Calculated properties

At the DFT (r2SCAN) level, an O atom (bonded to 2 In and 2 Ga at 2.02 to 2.24 Å) in InGaZnO4 in a low-density amorphous state at 5.24 g/cm³ (quenched, defect-free, sample ID 3) (remark: such values missed their lab check; a learned potential made the glass) shows an oxygen-17 quadrupolar coupling C_Q of -3.12 MHz and a ηQ of 0.52.